Computed values

## amorphous SiO2 with 4.1 OH per nm², reaction OH* + Si(OH)(OtBu)3 → C12H27O4Si* + H2O (Si(OH)(OtBu)3 = tris(tert-butoxy)(hydroxy)silane), 1.45 nm² cell
r²SCAN+rVV10 results
remark: one patch of a glass that a learned potential made; the slab has a lower form
q_B(reacting Si, TS) from Bader charge analysis: 3.34 e
q_B(reacting H, TS) from Bader charge analysis: 0.63 e